Computed values

crystal; system; method; remark; result
reactant complex of the gas-phase oxidative addition Rh(acac)(CO) + HCl → RhH(acac)Cl(CO); "singlet; acac: acetylacetonate"; ωB97X-D3(BJ); -; "entropy minus the summed entropies of the isolated reactants, all at 1 bar and 298 K -140.1 J/(mol K); q_Hirshfeld (first reactant fragment) -0.17 e"
the reactant complex of the gas-phase reaction WCl5 + SiF(OSiH3)3 → WCl4F + SiCl(OSiH3)3; "doublet; second reactant: a molecular model of a fluoride; surface modeled: silica"; ωB97X-D3(BJ); -; "entropy minus the summed entropies of the isolated reactants, all at 1 bar and 298 K -205.1 J/(mol K); tungsten–oxygen interatomic distance for the additional bond joining the reactants 2.27 Å; Mayer bond order of the additional W–O bond between the two reactants 0.27; q_Hirshfeld (first reactant fragment) -0.04 e; net spin population on the first reactant fragment 0.98"
product complex of the gas-phase reaction Al(CH3CH(CH3)O)(CH3)2 + Si(OH)(OSiH3)3 → Al(CH3CH(CH3)O)(CH3)(OH) + Si(CH3)(OSiH3)3; "singlet; second reactant: a molecular model of a lone silanol; surface modeled: silica"; ωB97X-D3(BJ); -; "entropy minus the summed entropies of the isolated reactants, all at 1 bar and 298 K -256.5 J/(mol K); aluminum–oxygen interatomic distance for the additional bond joining the reactants 1.87 Å; Mayer bond order of the additional Al–O bond between the two reactants 0.59; oxygen–silicon interatomic distance for the additional bond joining the reactants 1.93 Å; Mayer bond order of the additional O–Si bond between the two reactants 0.56; q_Hirshfeld (first reactant fragment) 0.27 e"
an intermediate of the gas-phase ligand exchange Ir(CH2CHCH2)(CO)3 + AlH3 → IrH(CO)3 + AlH2(CH2CHCH2); singlet, with both the old and the new bonds, off the path; ωB97X-D3(BJ); -; "entropy minus the summed entropies of the isolated reactants, all at 1 bar and 298 K -152.7 J/(mol K); iridium–aluminum interatomic distance for the additional bond joining the reactants 3.00 Å; Mayer bond order of the additional Ir–Al bond between the two reactants 0.16; q_Hirshfeld (first reactant fragment) 0.09 e"
encounter complex for gas-phase conversion of RhCl3 and BH3 into RhHCl2 and BH2Cl by ligand exchange; singlet; ωB97X-D3(BJ); a ground state's spin is unsure; entropy minus the summed entropies of the isolated reactants, all at 1 bar and 298 K -139.5 J/(mol K)
intermediate in the gas-phase ligand metathesis WO2Cl2 + AlI3 → WO2ClI + AlClI2; singlet, with both the old and the new bonds; ωB97X-D3(BJ); -; "entropy minus the summed entropies of the isolated reactants, all at 1 bar and 298 K -168.6 J/(mol K); q_Hirshfeld (first reactant fragment) -0.08 e"
the reactant complex of the gas-phase reaction HfCpCl3 + Si(OCH3)(OSiH3)3 → Hf(CH3O)Cl3 + Si(OSiH3)3(cyclo[CHCHCHCHCH]); "singlet; second reactant: a molecular model of a methoxy group; surface modeled: silica"; ωB97X-D3(BJ); -; "entropy minus the summed entropies of the isolated reactants, all at 1 bar and 298 K -242.5 J/(mol K); q_Hirshfeld (first reactant fragment) -0.17 e"
intermediate of the gas-phase ligand exchange Ir(acac)(CO)2 + SiH(CH3)3 → IrH(CO)2 + Si(CH3)3(OC(CH3)(CHC(CH3)(O))); "singlet, whose only reacting bonds are the old Ir-O and the new Ir-H; acac: acetylacetonate"; ωB97X-D3(BJ); -; "entropy minus the summed entropies of the isolated reactants, all at 1 bar and 298 K -164.1 J/(mol K); iridium–silicon interatomic distance for the additional bond joining the reactants 2.37 Å; Mayer bond order of the additional Ir–Si bond between the two reactants 0.86; q_Hirshfeld (first reactant fragment) 0.09 e"
the product complex of the gas-phase ligand exchange In(CH3)3 + SiCl4 → In(CH3)2Cl + SiCl3CH3; singlet; ωB97X-D3(BJ); -; "entropy minus the summed entropies of the isolated reactants, all at 1 bar and 298 K -155.4 J/(mol K); indium–chlorine interatomic distance for the additional bond joining the reactants 2.88 Å; Mayer bond order of the additional In–Cl bond between the two reactants 0.20; q_Hirshfeld (first reactant fragment) 0.19 e"
product complex of the gas-phase reaction WF6 + Si(OH)(NH2)3 → W(OSi(NH2)3)F5 + HF; "singlet; second reactant: a molecular model of a silanol on nitride; surface modeled: silicon nitride"; ωB97X-D3(BJ); -; "entropy minus the summed entropies of the isolated reactants, all at 1 bar and 298 K -152.1 J/(mol K); q_Hirshfeld (first reactant fragment) -0.23 e"
the reactant complex of the gas-phase protolysis WCl5 + N2H4 → W(NH2NH)Cl4 + HCl; doublet; ωB97X-D3(BJ); -; "entropy minus the summed entropies of the isolated reactants, all at 1 bar and 298 K -159.5 J/(mol K); q_Hirshfeld (first reactant fragment) -0.25 e; net spin population on the first reactant fragment 1.00"
the reactant complex of the gas-phase reaction Hf(N(CH3)2)4 + cyclo[NHSiH2NHSiH2] → Hf(NHSiH2NHSiH2N(CH3)2)(N(CH3)2)3; "singlet; second reactant: a molecular model of a silazane ring of two Si; surface modeled: silicon nitride"; ωB97X-D3(BJ); a structure keeps a stray imaginary mode; entropy minus the summed entropies of the isolated reactants, all at 1 bar and 298 K -210.8 J/(mol K)